Computed values

Rb2MgCdF6 [Fm-3m], (110) surface, 9.0 Å slab | r2SCAN+D3(BJ)-ATM | electron affinity (EA): 3.92 eV
BaMnPtO6 [P312], (11-20) surface, 7.7 Å slab | HISS (remark: doubtful: the run may have ended in a false, metastable or unconverged electronic or spin state) | electron affinity (EA): 5.93 eV
RbGeF2Cl [P21/m], (010) surface, 9.0 Å film | optB88-vdW | electron affinity (EA): 2.31 eV
SrZnBiH [P3m1], (11-20) surface, 11.2 Å slab | HSE | electron affinity (EA): 2.83 eV
Ga5As4Sb [I-4m2], (100) surface, 8.1 Å slab | GGA-PBEsol | electron affinity (EA): 4.02 eV
AuPS2 [Pm], freestanding sheet, 3 layers thick | HSEsol (remark: doubtful) | electron affinity (EA): 3.74 eV
Pb2HgO2Cl2 [C2/m], (010) surface, 9.7 Å slab | GGA-PBEsol | electron affinity (EA): 3.23 eV
CsLi2BiBr6 [R-3], (11-20) surface, 3.5 Å film | HISS | electron affinity (EA): 5.23 eV
Mg2Cd3Te5 [C2], (100) surface, 15.3 Å slab | r²SCAN | electron affinity (EA): 4.07 eV
K3VO4 [I-42m], (100) surface, 13.9 Å film | HSE | electron affinity (EA): 1.51 eV
MgCdTe2 [Pmn21], (110) surface, 11.9 Å slab | vdW-DF3-opt1 | electron affinity (EA): 4.02 eV
MnS2 [P-3m1], freestanding sheet, 1 monolayer | r2SCAN+rVV10 | electron affinity (EA): 5.44 eV